* third transition state for cleavage of the Si–O bond in the SiO2 cluster model SiF3-OSi(OH)3 by HF2⁻ in aqueous solution, 6 further explicit waters, etchant at 1 mol/L, associative path; at this point: H transfer: B3LYP-D4/C-PCM Si-O bond distance (bond to the leaving group) 1.865 angstrom, imaginary frequency magnitude 437 cm-1
* second intermediate in the aqueous cleavage of the Si-O bond of Si(OH)2F-OH by water, 3 further explicit waters, in pure water, associative path; at this point: adduct: B3LYP-D4/C-PCM Si-O bond distance (bond to the leaving group) 1.774 angstrom
* second intermediate in the aqueous cleavage of the Si-O bond of SiF3-OZr(OH)3 (a cluster model of a silicate of Zr) by water (helped by H3PO4), 3 further explicit waters, etchant at 1 mol/L, associative path; at this point: adduct: B3LYP-D4/C-PCM Si-O bond distance (bond to the leaving group) 1.723 angstrom
* the third transition state in the aqueous cleavage of the Si-O bond of Si(OH)F2-OSiH3 (a cluster model of SiO2) by H3PO4, no further explicit waters, etchant at 1 mol/L, associative path; at this point: Si-O breaks: B3LYP-D4/C-PCM Si-O bond distance (bond to the leaving group) 2.176 angstrom, imaginary frequency magnitude 98 cm-1
* second transition state in the aqueous cleavage of the Si-O bond of Si(CH3)3-OH (a cluster model of a low-k organosilicate) by water (helped by H3PO4), 3 further explicit waters, etchant at 1 mol/L, associative path; at this point: Si-O breaks and H transfer: B3LYP-D4/C-PCM Si-O bond distance (bond to the leaving group) 2.357 angstrom, imaginary frequency magnitude 86 cm-1
* second TS in the Si-O bond-breaking reaction of the SiO2 model cluster Si(OH)2F-OSiH3 with HF2⁻(aq), 6 further explicit waters, etchant at 1 mol/L, associative path; at this point: H transfer: B3LYP-D4/C-PCM Si-O bond distance (bond to the leaving group) 1.851 angstrom, imaginary frequency magnitude 80 cm-1
* INT2 for Si–O bond cleavage in SiF3-OSiH3 (SiO2 cluster model) by aqueous HF2⁻, 4 further explicit waters, etchant at 1 mol/L, associative path; at this point: adduct: B3LYP-D4/C-PCM Si-O bond distance (bond to the leaving group) 1.878 angstrom
* intermediate IM2 in the attack of HF on SiF3-OSiH3 (a molecular model of SiO2) leading to Si–O cleavage in water, 2 further explicit waters, etchant at 1 mol/L, associative path; at this point: adduct: B3LYP-D4/C-PCM Si-O bond distance (bond to the leaving group) 1.857 angstrom
* second intermediate in the aqueous cleavage of the Si-O bond of Si(OSiH3)(OH)2-OSiH3 (a cluster model of SiO2) by acid hydrolysis with H3O⁺, 6 further explicit waters, etchant at 1 mol/L, associative path; at this point: adduct: B3LYP-D4/C-PCM Si-O bond distance (bond to the leaving group) 1.868 angstrom
* third intermediate in the aqueous cleavage of the Si-O bond of Si(OSi(OH)3)F2-OSi(OH)3 (a cluster model of SiO2) by HF2⁻, 3 further explicit waters, etchant at 1 mol/L, associative path; at this point: adduct: B3LYP-D4/C-PCM Si-O bond distance (bond to the leaving group) 1.952 angstrom
* first transition state in the aqueous cleavage of the Si-O bond of SiF-O at a bridgehead of the cage Si(OSiH2O)3SiH (a cluster model of SiO2) by HF with H3O⁺, 3 further explicit waters, etchant at 1 mol/L, its parts already together, associative path; at this point: Si-F forms and H transfer: B3LYP-D4/C-PCM Si-O bond distance (bond to the leaving group) 1.634 angstrom, imaginary frequency magnitude 148 cm-1, r(Si–F, forming) 2.139 angstrom, ∠(incoming group···central atom–leaving group) 83 °
* entrance-channel complex of the gas-phase Si(CH3)2(OCH3)2 + Al(CH3)3 → Si(CH3)3(OCH3) + Al(CH3O)(CH3)2 exchange reaction, total electron spin 0: ωB97X-D3(BJ) Si-O internuclear distance for the bond broken in going from reactants to products 1.71 angstrom, bond order (Mayer) of the Si–O bond broken on going from reactants to products 0.89, Al-C internuclear distance for the bond broken in going from reactants to products 1.98 angstrom, bond order (Mayer) of the Al–C bond broken on going from reactants to products 1.03, distance between the Si and C atoms that become bonded in the reaction 3.65 angstrom, Mayer bond order of the Si–C bond formed in the reaction 0.02